First-principles data

| Crystal | Space group | Method | Remark | Highest zone-center phonon frequency [cm-1] |
|---|---|---|---|---|
| CoCuAl2 | P4/mmm | MACE-MPA-0 (machine-learned potential) | without LO-TO splitting | 346 |
| InGaSe2 | R3m | PBE+D3(BJ) | without LO-TO splitting | 263 |
| NbSiC2 | P3m1 | PBE | without LO-TO splitting | 761 |
| NaBiF4 | R-3m, No. 166 | PBE | without LO-TO splitting | 414 |
| TaNbC | P3m1, No. 156 | PBEsol | without LO-TO splitting | 651 |
| ordered Sn0.5Si0.5O2 | C222_1, No. 20 | SevenNet-l3i5+D3(BJ) (machine-learned potential) | without LO-TO splitting | 982 |
| Al2CS | P3m1, No. 156 | MACE-MPA-0+D3(BJ) (machine-learned potential) | without LO-TO splitting | 726 |
| Fe2GeS2Se | Pc, No. 7 | MACE-MPA-0 (machine-learned potential) | without LO-TO splitting | 353 |
| TiMoC | P3m1, No. 156 | PET-OMat-S (machine-learned potential) | without LO-TO splitting | 683 |
| In3Ga2PAs4 | Imm2 | PBE | without LO-TO splitting | 308 |
| Y2Mn2AlSb | Amm2, No. 38 | PBEsol | without LO-TO splitting | 329 |
| CoAgCu | P2_1/m, No. 11 | EAM (force field) | without LO-TO splitting | 256 |